Calculated properties

Task: estimate the rev-vdW-DF2 result for a sheet of Sn3SSe5 in P31m (1 layer).
Answer: ΔHf -0.29 eV/atom

Task: estimate the RPBE result for PdNiGe2 in #31 (remark: doubtful: it includes the strain energy of another functional's geometry).
Answer: ΔHf -0.31 eV/atom